SOGGA11 predicts that CuIn4MnSe8 [R3m] (remark: doubtful: it includes the strain energy of another functional's geometry) has a formation energy of -0.42 eV/atom. N12 predicts that MnFeGa [Pnma] (remark: doubtful: it includes the strain energy of another functional's geometry) has a formation energy of -0.16 eV/atom.